DFT results

ZrO₂(-111) (monoclinic, hydroxylated, bridging OH at 4.5 nm⁻²), Zr atom (in C3H9NOZr; bonded to N and O, and to 3 O of the surface) of the adsorbed product of the step (O)2Zr(NEtMe)2* + H2O → (O)2Zr(NEtMe)(OH)* + HNEtMe (earlier: Zr(NEtMe)4 binds at O-H and loses NEtMe as HNEtMe, then the grafted group loses NEtMe as HNEtMe to another O-H), coverage 0.75 per nm² by HSE06 ΔSCF on r2SCAN+rVV10 geometries (remark: its lab check passed, but had no case like this; its calibration, in a metal, may not carry over; the product may have lower forms; less sure for a transition metal in a compound) => BE(Zr 3d5/2) relative to E_vac of the surface prior to adsorption (single-line experimental calibration) 185.39 eV
am-HfO₂ with a surface OH concentration of 6.7 per nm², Zr atom (in Cl3Zr; bonded to 3 Cl, and to 2 O of the surface) of the adsorbed product of the step O-H* + ZrCl4 → O-ZrCl3* + HCl, coverage 0.84 per nm² by HSE06 ΔSCF on r2SCAN+rVV10 geometries (remark: its lab check passed, but had no case like this; one small patch, and a learned potential made the glass; its calibration, in a metal, may not carry over; the product may have lower forms; less sure for a transition metal in a compound) => BE(Zr 3d5/2) relative to E_vac of the surface prior to adsorption (single-line experimental calibration) 186.45 eV
hydroxylated α-Al₂O₃(0001) slab carrying 15.3 bridging OH groups per square nanometer of surface, Zr atom (in C7H11NZr; bonded to N and 5 C, and to 3 O of the surface) of the adsorbed product of the step O-H* + O-Zr(C5H5)(NMe2)2* → (O)2Zr(C5H5)(NMe2)* + HNMe2 (earlier: ZrCp(NMe2)3 binds at O-H and loses NMe2 as HNMe2), coverage 0.73 per nm² by PBEsol ΔSCF on r2SCAN+rVV10 geometries (remark: its lab check passed, but had no case like this; its calibration, in a metal, may not carry over; the product may have lower forms; less sure for a transition metal in a compound) => BE(Zr 3d5/2) relative to E_vac of the surface prior to adsorption (single-line experimental calibration) 185.15 eV